monoclinic Ga2Al2As3Sb [No. 5]
functional: PET-OMAD-S+D3(BJ) (machine-learned potential)
ΔHf: -0.23 eV per atom

cubic Tl3TaS4 [No. 217]
functional: PBEsol
ΔHf: -0.64 eV per atom

trigonal Ba2SrZrAl2O9 [No. 164]
functional: r2SCAN
ΔHf: -3.03 eV per atom

monoclinic LaTaO4 [No. 15]
functional: SevenNet-l3i5 (machine-learned potential)
ΔHf: -3.26 eV per atom

tetragonal LiYSe2 [No. 123]
functional: RPA@r²SCAN
ΔHf: -1.88 eV per atom

tetragonal ZnGa2ZrN4 [No. 82]
functional: HSE06
ΔHf: -0.69 eV per atom

MgTi5 [P-6m2]
functional: WC
ΔHf: 0.06 eV per atom

hexagonal LaRhP [No. 194]
functional: PBEsol
ΔHf: -1.27 eV per atom

monoclinic SnTi2S5Se [No. 8]
functional: SCAN
remark: doubtful: it includes the strain energy of another functional's geometry
ΔHf: -1.10 eV per atom

hexagonal Na2SeS [No. 186]
functional: r2SCAN
ΔHf: -1.00 eV per atom

CaAl2O4 [P6322]
functional: MACE-MPA-0 (machine-learned potential)
ΔHf: -3.09 eV per atom
observed: CaAl2O4 (monoclinic, P21/c): formation enthalpy = -2323 kJ/mol

monoclinic Zr2Nb2CN [No. 10]
functional: HSE06
ΔHf: -0.95 eV per atom

monoclinic Tl2In3Cl2Br3 [No. 8]
functional: r2SCAN
ΔHf: -0.95 eV per atom

orthorhombic ScAuC2 [No. 38]
functional: PBEsol
ΔHf: 0.31 eV per atom

monoclinic In6Bi3Pt [No. 8]
functional: r2SCAN
ΔHf: -0.12 eV per atom

orthorhombic V3Ru [No. 71]
functional: PET-MAD-S 1.6 (machine-learned potential)
ΔHf: -0.31 eV per atom

tetragonal PdAg3 [No. 139]
functional: r2SCAN
ΔHf: -0.07 eV per atom

CuC2N2S2 [P-1]
functional: rVV10
remark: not the ground state
ΔHf: 0.15 eV per atom

hexagonal WNbS2Se2 [No. 187]
functional: MS-PBEl
remark: doubtful: it includes the strain energy of another functional's geometry
ΔHf: -0.70 eV per atom

Rb2LuGaCl6 [R-3]
functional: HSE06
ΔHf: -2.00 eV per atom

rhombohedral Ca2Zn3SSe4 [No. 160]
functional: r²SCAN+D3(BJ)
remark: doubtful: it includes the strain energy of another functional's geometry
ΔHf: -1.24 eV per atom

orthorhombic In4PBiSb2 [No. 38]
functional: AM05
ΔHf: -0.05 eV per atom

Ga3Al3As2Sb4 [P3m1]
functional: PET-MAD-S 1.6 (machine-learned potential)
ΔHf: -0.28 eV per atom

orthorhombic LiAuO2 [No. 63]
functional: revTPSS
remark: doubtful: it includes the strain energy of another functional's geometry
ΔHf: -0.71 eV per atom